Formula, Space group, Case, Functional, Remark, Substitution energy [eV]
4H-carborundum, "P6_3mc, #186", "Si-site Ni (Ni_Si) (site 2 of 2), on 1 of 16 sublattice sites", LDA, doubtful: it includes the strain energy of another functional's geometry, 4.34
Y8AsP3Te4, R-3m, "Lu substituting for Y (next to 1 As, 2 P and 3 Te), 1 in 16", PBEsol, -, 0.34
double perovskite MgLa2GeO6, -, "Ge-site Cr (Cr_Ge), on 1 of 4 sublattice sites", HSE06, doubtful: it includes the strain energy of another functional's geometry, -0.30
xifengite (Fe5Si3), -, "Fe-site Pt (Pt_Fe) (15-fold site), on 1 of 20 sublattice sites", HSE06, -, -1.41
Ga4 Ir3 Pd1 Y2, "C222, #21", "Ir-site Co (Co_Ir) (4-fold site), on 1 of 9 sublattice sites", r2SCAN, -, 1.26
Y2Pd4ZnSi3, P-4m2, "Au substituting for Zn, 1 in 4", LDA, doubtful: it includes the strain energy of another functional's geometry, 0.77
rock salt scandium(III) nitride, "Fm-3m, #225", "Sc-site Pb (Pb_Sc), on 1 of 16 sublattice sites", PBEsol, -, 7.19
Ag1 Al1 Cu2 S4, "I-42m, #121", "Al-site Ni (Ni_Al), on 1 of 4 sublattice sites", SOGGA11, -, 2.32
Ba3V4O13, C2/c, "Br substituting for O (site 1 of 7), 1 in 26", r2SCAN, -, 3.93
P2 Sb1 Sr4, "I-42d, #122", "Sb-site In (In_Sb), on 1 of 4 sublattice sites", MS1, doubtful: it includes the strain energy of another functional's geometry, 0.70
TiIrP, P31m, "S substituting for P (9-fold site), 1 in 9", WC, doubtful: it includes the strain energy of another functional's geometry, 0.83
Ga2 S1 Si1, "I-42d, #122", "Ga-site Zn (Zn_Ga), on 1 of 20 sublattice sites", PET-OMat-S (machine-learned potential), -, 0.38